Calculated properties

- MoRuCu (I4mm, No. 107): MACE-MPA-0 (machine-learned potential) V/N 13.8 Å³ per atom
- Ba₂TiSnS₆ (P4mm, No. 99): DFT-r2SCAN V/N 25.8 Å³ per atom
- LaYO₂Te (I4mm, No. 107), biaxially strained by -0.8% in the (001) plane: r²SCAN+rVV10 V/N 20.3 Å³ per atom
- Ti₅Sn (Cmmm, No. 65): HISS V/N 17.7 Å³ per atom